a Sb$_2$S$_3$(100) [Pnma]/CoF$_2$(100) [P4$_2$/mnm] stack was studied in r²SCAN+rVV10 with HSE06 band edges, where its valence band lineup (Sb$_2$S$_3$ measured from CoF$_2$) equals 1.00 eV and its conduction band lineup (Sb$_2$S$_3$ measured from CoF$_2$) equals -2.19 eV.

a KLaO$_2$(10-14) [R-3m]/AgGaTe$_2$(110) [I-42d] stack was studied in r²SCAN+rVV10 with HSE06 band edges, where its valence band lineup (KLaO$_2$ measured from AgGaTe$_2$) equals -2.06 eV and its conduction band lineup (KLaO$_2$ measured from AgGaTe$_2$) equals 2.01 eV.

Within r²SCAN+rVV10 with HSE06 band edges, P-6m2 InSe(0001) on Fd-3m Ge(111) is found to have a valence band lineup (InSe measured from Ge) of -0.84 eV and a conduction band lineup (InSe measured from Ge) of -0.41 eV.

Within r²SCAN+rVV10 with HSE06 band edges, a GaAs(110) [F-43m]/KBr(110) [Fm-3m] stack is found to have a valence band lineup (GaAs measured from KBr) of 2.54 eV and a conduction band lineup (GaAs measured from KBr) of -1.67 eV.

a Ba$_2$HfS$_4$(001) [I4/mmm]/CdS(110) [F-43m] stack was studied in r²SCAN+rVV10 with HSE06 band edges, where its valence band lineup (Ba$_2$HfS$_4$ measured from CdS) equals 0.31 eV and its conduction band lineup (Ba$_2$HfS$_4$ measured from CdS) equals -0.18 eV.

a Si$_2$N$_2$O(110) [Cmc2$_1$]/AlN(11-20) [P6$_3$mc] stack was studied in r²SCAN+rVV10 with HSE06 band edges, where its valence band lineup (Si$_2$N$_2$O measured from AlN) equals -0.85 eV and its conduction band lineup (Si$_2$N$_2$O measured from AlN) equals 0.16 eV.

Within r²SCAN+rVV10 with HSE06 band edges, P21/c SrNb2O6(101) on P21 Te2O5(001) is found to have a valence band lineup (SrNb$_2$O$_6$ measured from Te$_2$O$_5$) of -0.08 eV and a conduction band lineup (SrNb$_2$O$_6$ measured from Te$_2$O$_5$) of 1.09 eV.

Within r²SCAN+rVV10 with HSE06 band edges, I41/a CaZnF4(001) on P4/mmm TlAlF4(001) is found to have a valence band lineup (CaZnF$_4$ measured from TlAlF$_4$) of -3.26 eV and a conduction band lineup (CaZnF$_4$ measured from TlAlF$_4$) of -0.70 eV.

a Ga$_2$O$_3$(10-11) [R-3c]/MnF$_2$(100) [P4$_2$/mnm] stack was studied in r²SCAN+rVV10 with HSE06 band edges, where its valence band lineup (Ga$_2$O$_3$ measured from MnF$_2$) equals -1.02 eV and its conduction band lineup (Ga$_2$O$_3$ measured from MnF$_2$) equals -1.20 eV.

cubic Rb2TeCl6(111) covered by cubic Tl2PtCl6(111) was studied in r²SCAN+rVV10 with HSE06 band edges, where its valence band lineup (Tl$_2$PtCl$_6$ measured from Rb$_2$TeCl$_6$) equals -0.65 eV and its conduction band lineup (Tl$_2$PtCl$_6$ measured from Rb$_2$TeCl$_6$) equals -1.16 eV.

Within r²SCAN+rVV10 with HSE06 band edges, a HfO$_2$(110) [Fm-3m]/SiSe$_2$(010) [Ibam] stack is found to have a valence band lineup (HfO$_2$ measured from SiSe$_2$) of 0.33 eV and a conduction band lineup (HfO$_2$ measured from SiSe$_2$) of 3.10 eV.

Within r²SCAN+rVV10 with HSE06 band edges, a CdZnTe$_2$(100) [P-4m2] [zincblende (110)]/LaAlO$_3$(110) [Pm-3m] stack is found to have a valence band lineup (CdZnTe$_2$ measured from LaAlO$_3$) of 2.66 eV and a conduction band lineup (CdZnTe$_2$ measured from LaAlO$_3$) of -0.67 eV.

P-4m2 AlGaAs2(112) [zincblende (110)] on P-4m2 Ga2AsP(100) [zincblende (110)], fit 2 was studied in r²SCAN+rVV10 with dielectric-dependent hybrid r²SCAN band edges (remark: not checked against measurements), where its valence band lineup (AlGaAs$_2$ measured from Ga$_2$AsP) equals -0.07 eV and its conduction band lineup (AlGaAs$_2$ measured from Ga$_2$AsP) equals -0.06 eV.

Within r²SCAN+rVV10 with HSE06 band edges, a RuSi(110) [P2$_1$3]/SrCl$_2$(110) [Fm-3m] stack is found to have a valence band lineup (RuSi measured from SrCl$_2$) of 4.26 eV and a conduction band lineup (RuSi measured from SrCl$_2$) of -1.69 eV.

a BeO(11-20) [P6$_3$mc]/SrMg$_2$Sb$_2$(10-11) [P-3m1] stack was studied in r²SCAN+rVV10 with HSE06 band edges, where its valence band lineup (BeO measured from SrMg$_2$Sb$_2$) equals -5.20 eV and its conduction band lineup (BeO measured from SrMg$_2$Sb$_2$) equals 3.10 eV.

Within r²SCAN+rVV10, I-42d ZnSnAs2(110) on F-43m InAs(110) (remark: not checked against measurements) is found to have a valence band lineup (ZnSnAs$_2$ measured from InAs) of 0.13 eV and a conduction band lineup (ZnSnAs$_2$ measured from InAs) of 0.37 eV.